DFT results

PBE+D3(BJ) predicts that C1 Si3 (11-20) (P3m1, trigonal) (film thickness 3.4 Å) has an ionization energy of 4.74 eV.
r2SCAN+D3(BJ) gives In1 Lu1 O3 (0001) (R-3, rhombohedral) (film thickness 9.8 Å) an ionization energy of 3.90 eV.
r2SCAN+D3(BJ) gives a sheet of In2TeSe (R3m) (2 layers) (remark: doubtful) an ionization energy of 5.29 eV.
PBE gives titanium(II) sulfide (11-20) (P-6m2, hexagonal) (film thickness 6.5 Å) an ionization energy of 3.81 eV.
When AlN (P63mc) is measured, the ionisation energy is 9.5 eV (air-exposed epitaxial film, unchanged after sputter and anneal, synchrotron ARUPS). PBE+D3(BJ) gives cubic aluminum nitride (1 1 0) (F-43m, cubic) (film thickness 9.2 Å) an ionization energy of 5.56 eV.
PBE gives a two-dimensional (2D) nanosheet of As2 S1 Se2 an ionization energy of 5.28 eV.
HSE06@PBE gives Ag1 Hf1 Rb1 Te3 (0 1 0) (P2_1/m, monoclinic) (film thickness 8.3 Å) an ionization energy of 5.02 eV.
WC predicts that Mn1 O4 V1 (1 0 0) (Pmn2_1, orthorhombic) (film thickness 5.7 Å) has an ionization energy of 5.70 eV.
HSE06@PBE predicts that the (100) surface of Ge2Si (Imma) (4.0 Å film, hydrogen-capped) has an ionization energy of 5.33 eV.
r2SCAN+rVV10 gives B1 cadmium(II) oxide (0 0 1) (film thickness 14.1 Å) an ionization energy of 5.00 eV.
PBE predicts that Ga1 In1 P1 Sb1 (11-20) (R3m, rhombohedral) (film thickness 8.6 Å) has an ionization energy of 4.80 eV.
PBE0@PBE predicts that Al4 As1 P3 (0 1 0) (Cm, monoclinic) (film thickness 7.8 Å) has an ionization energy of 6.47 eV.
PBE gives Ag1 Cs2 F6 Ga1 (1 1 0) (Fm-3m, cubic) (film thickness 9.5 Å) an ionization energy of 6.38 eV.
Experimentally, SnO (P4/nmm) has an ionisation energy of 4.65 eV (film, p-type, measured in air, photoelectron spectroscopy in air). HSE06@PBE predicts that a two-dimensional (2D) nanosheet of stannous oxide (Pmn2_1, orthorhombic) (1L) has an ionization energy of 6.03 eV.
When PbS (Fm-3m) is measured, the ionisation energy is 5 eV (photoemission threshold). r²SCAN predicts that the (0 0 1) surface plane of galena (lead(II) sulfide) (film thickness 8.9 Å) has an ionization energy of 4.61 eV.
rVV10 predicts that a two-dimensional (2D) nanosheet of Mo1 O6 W1 (Pm, monoclinic) (1L) (remark: doubtful) has an ionization energy of 8.82 eV.